{"formula": "rhombohedral SrBaNI", "sg": "R3̄m", "xc": "r²SCAN+rVV10", "mean atomic volume [Å3/atom]": 28.8}
{"formula": "monoclinic MnSrRbCl₅", "sg": "C2/c", "xc": "r²SCAN+U+rVV10 shifted to the HSE06 gap", "direct absorption onset at α = 1 μm⁻¹ [eV]": 5.80, "calculated absorption onset energy minus bandgap [eV]": 0.22, "direct absorption onset at α = 10 μm⁻¹ [eV]": 6.76, "optical absorption coefficient for vertical transitions at a wavelength of 589 nm [per μm]": 0.00, "photovoltaic efficiency limit of a 0.5 μm film from direct optical transitions [%]": 0.0}
{"formula": "tetragonal Pt₃PdLa₂Ge₄", "sg": "P4̄m2", "xc": "r2SCAN", "absolute value of the nuclear quadrupole coupling constant of palladium [MHz]": 58.5, "maximum palladium nuclear quadrupole resonance (NQR) frequency [MHz]": 17.6}
{"formula": "monoclinic NpK₃F₆", "sg": "P2₁/c", "xc": "r2SCAN", "conduction-band effective mass [m₀]": 0.57}
{"formula": "Cu2ZrTeSeS", "sg": "C2/m", "xc": "r²SCAN shifted to the HSE06 gap", "refractive index n along [010] at λ = 589 nm": 3.19, "refractive index at 589 nm in a direction 45° from the a axis": 3.55, "refractive index at 589 nm at 34° to the c axis": 4.11}
{"formula": "rhombohedral SnRh₃La₂", "sg": "R3̄m", "xc": "r2SCAN", "electric field gradient Vzz at La [×10²¹ V/m²]": 8.37, "EFG asymmetry (La)": 0.00, "absolute value of the nuclear quadrupole coupling constant of lanthanum [MHz]": 41.7, "maximum lanthanum nuclear quadrupole resonance (NQR) frequency [MHz]": 8.93, "electric field gradient Vzz at Rh [×10²¹ V/m²]": 9.04, "EFG asymmetry (Rh)": 0.56}
{"formula": "orthorhombic In₄GeS₃", "sg": "Pmmn", "xc": "r²SCAN+rVV10", "formation energy from the elements [eV/atom]": -0.41}
{"formula": "orthorhombic BiAu₅Sr₆", "sg": "Cmmm", "xc": "r2SCAN", "5d orbital population per Au atom (occupied states)": 9.9, "centroid of the occupied Au 5d PDOS (EF = 0) [eV]": -4.48, "6s orbital population per Bi atom (occupied states)": 1.8, "centroid of the occupied Bi 6s PDOS (EF = 0) [eV]": -10.75, "6p orbital population per Bi atom (occupied states)": 4.8, "centroid of the occupied Bi 6p PDOS (EF = 0) [eV]": -1.97}